tetragonal FeSi₂, Zr-on-Fe substitution (ZrFe), 1 in 8 | PBEsol | density of electronic states g(E) within roughly 0.4 eV on either side of the Fermi level 0.524 states/eV per atom | spin polarization P close to the Fermi level 8.63 % | net spin magnetic moment per cell 2.608 μB | max. atomic spin moment ms 0.412 μB
Pt₄GaSn intermetallic [P4/mmm, tetragonal], Cd-on-Ga substitution (CdGa), 1 in 4 | r²SCAN | density of electronic states g(E) within roughly 0.4 eV on either side of the Fermi level 0.342 states/eV per atom
K2NaAlP2 [Ibam], Sr substituting for K, 1 in 8 | HSE06 (remark: doubtful: the moment doesn't fit the electron count, so bands are partly filled on this k-mesh) | computed max. energy gap near EF 1.950 eV | computed energy gap between occupied and unoccupied states 0.000 eV | net spin magnetic moment per cell 0.750 μB | max. atomic spin moment ms 0.048 μB
AlLaSiO₅ [C2/c, monoclinic] | HSE06 | mean interatomic distance between silicon and its 4 nearest neighbouring atoms 1.636 Å